Simulation summary

crystal  system  theory  remark  result
methylated a-SiO2 representing SiOCH, with surface densities of 2.8 nm⁻² for Si-CH3 and 1.4 nm⁻² for OH  reaction O-H* + Hf(MeCp)2Me2 → O-Hf(MeCp)Me2* + MeCpH (Hf(MeCp)2Me2 = dimethylbis(methylcyclopentadienyl)hafnium), 1.45 nm² cell, gas at 10 Pa  transition-state theory on ωB97M-V//r²SCAN+rVV10  r2SCAN+rVV10 missed its lab check on sticking probabilities; one patch of a glass that a learned potential made; the slab may have a lower form; with estimated vibrations  log10(r_net / s⁻¹) per site at 150 °C, competing reactions neglected -9.4; log10(r_net / s⁻¹) per site at 250 °C, competing reactions neglected -8.1; log10(r_net / s⁻¹) per site at 350 °C, competing reactions neglected -7.2; log10(r_net / s⁻¹) per site at 450 °C, competing reactions neglected -6.6
amorphous Si3N4 with 4.3 NH2 and 4.3 NH per nm²  reaction [C8H17O3P]H* + RuO4 → [C8H17O3P]ORuO2(OH)* at a full inhibitor layer of octylphosphonic acid (bound by OctPO3H2 + NH2* → PC8H18O3* + NH3; 4.3 per nm²), 1.16 nm² cell  optB88-vdW//r²SCAN+rVV10  not checked against measurements; its edge-sharing tetrahedra may be unusually reactive; one patch of a glass that a learned potential made; the slab has a lower form  ΔETS (vs. separated reactants) 0.56 eV; surface reaction barrier starting from the adsorbed state 1.05 eV; reaction energy to the adsorbed products, relative to the separated reactants -1.32 eV
reaction 2 Ni(acac)2(g) + 7 Al(CH3)3(g) + 4 H2(g) → Ni2Al3(s) + 4 AlH2(acac)(g) + 21 CH3(g)  acac: acetylacetonate  optB88-vdW//rev-vdW-DF2  this method missed its lab check, putting depositions too far uphill  electronic energy change of the reaction, ΔE 28.65 eV; reaction free energy ΔG(T = 200 °C, pi = 1 bar for each gas) 18.83 eV; reaction free energy ΔG(T = 300 °C, pi = 1 bar for each gas) 17.16 eV; reaction free energy ΔG(T = 400 °C, pi = 1 bar for each gas) 15.52 eV
Ag(111)/Ir(111) interface between fcc Ag and fcc Ir  listed from the bottom up, matched at 12:13 surface cells, strained by up to 1.3%, each crystal's close-packed rows turned from the last one's by 16°  DFT (r2SCAN)  an idealized interface  net Bader charge per unit area of the lower Ag 1.0 e/nm²; σ_Bader(Ir, top) -1.0 e/nm²
Si(100)-(2×1):H,NH2 (one of each per dimer, NH2 at the same end of every dimer in a row)  band of the bend of NH bonded to Mo and Si (the lower in wavenumber of 2 such; one mode per cell) at the reacting site after the step N-H* + MoO2Cl2 → N-MoO2Cl* + HCl, 1.2 nm² cell  r²SCAN+rVV10  the product may have lower forms  harmonic wavenumber 729 1/cm; harmonic wavenumber after deuteration (H → D) 540 1/cm
gas-phase ion-pair formation e⁻ + GeCl3(SMe) → GeCl3⁻ + SMe⁺ + e⁻  -  B2GP-PLYP-D3(BJ)//ωB97X-D3(BJ)  not checked against measurements  thermodynamic energy threshold E_thr at 0 K 8.40 eV
tetragonal (P42/nmc) HfO2 with Lu on 18.8% of the cation sites and compensating vacancies on 4.69% of the O sites  stress-free, one quasi-random Hf26Lu6O61 cell  DFT (r2SCAN)  not checked against measurements; the tetragonal cell is distorted, and is tetragonal only on average; nearer to cubic than to tetragonal  mean optical dielectric constant 4.58
dissociative electron ionisation of an isolated ZnCl(NH2) molecule into ZnCl⁺, neutral NH2 and 2 outgoing electrons  -  B2GP-PLYP-D3(BJ)//ωB97X-D3(BJ)  not checked against measurements  thermodynamic energy threshold E_thr at 0 K 12.38 eV